First-principles data

Within PBE+D3(BJ), a bromine atom occupying a sulfur lattice site in 2H-tungsten(IV) sulfide (P6_3/mmc) (under +2.4% of biaxial strain in the (0001) plane, 6.25% Br) is found to have a lattice parameter a of 3.229 Å, a cell length c of 12.12 Å, an avg. dopant–NN distance (3 neighbors) of 2.654 Å and a volumetric strain based on volume per atom of 0.762 %.

Neutral antisite indium on the arsenic sublattice (site 1 of 2) in rhombohedral ordered InAs0.5Sb0.5 (R3m) (32-atom cell) was studied in GGA-PBE, where its net spin magnetic moment per cell equals 0.000 μ_B and its largest atomic spin magnetic moment equals 0.000 μ_B.

A boron atom occupying a carbon lattice site (next to 6 Ti) in rhombohedral C4Ti3W (R-3m) (25% B) was studied in GGA-PBE, where its mean density of states in a window of roughly ±0.4 eV centred on E_F equals 0.374 states/eV per atom.

the tetragonal ordered Sr0.5Ba0.5H2(101) surface (P4/mmm) (14.1 Å film) was studied in PET-OMat-S (machine-learned potential), where its surface formation energy equals 0.26 J/m^2.